DFT results

Task: estimate the DFT (r2SCAN) result for the (100) skutterudite IrAs3 surface (outermost layer half a plane of As, subsurface As and Ir, from the bulk band edges).
Answer: ionization energy 4.63 eV

Q: What does hybrid DFT (HSE06) give for the (103) stannite-type SnMnCu2Se4 surface (outermost layer half a plane of Cu, subsurface Se and Mn, from the bulk band edges)?
A: The ionization energy is 5.83 eV.

Q: What does hybrid DFT (HSE06) give for the (0001) surface of RbTbS2 (R-3m) (ending in half a plane of Rb over S, from the bulk band edges) (remark: 4f levels left out)?
A: The ionization energy is 2.22 eV.

Task: estimate the hybrid DFT (HSE06) result for the (10-10) trigonal VSrBaF6 surface (P-31c, trigonal) (outermost layer Sr (out of SrVF2), subsurface 2 F, VF2 (out of SrVF2) and 2 F, from the bulk band edges).
Answer: ionization energy 2.82 eV